We ran r2SCAN on YPt5 (Cmmm) and found that its heat of formation is -0.68 eV atom⁻¹. We ran r2SCAN on Au5Zn2Al2 (C2/m) and found that its heat of formation is -0.26 eV atom⁻¹. We ran r²SCAN+rVV10 on CrSI (Pmmn) and found that its heat of formation is -0.86 eV atom⁻¹. We ran r2SCAN on Pb2(CN2)Cl2 (C2/m) and found that its heat of formation is -0.61 eV atom⁻¹. We ran r2SCAN on CsH3As4O12 (P1) and found that its heat of formation is -1.33 eV atom⁻¹. When YScSb (I4/mmm) is calculated with r²SCAN+rVV10, the heat of formation is -1.01 eV atom⁻¹. When Y3FeZn (C2/m) is calculated with r2SCAN, the heat of formation is -0.08 eV atom⁻¹. When GeO2 (I-42d) is calculated with r2SCAN, the heat of formation is -1.75 eV atom⁻¹. When GeO2 (phase not stated) is measured, the formation enthalpy is -138.7 kcal/mol, or -2.005 eV/atom (crystalline).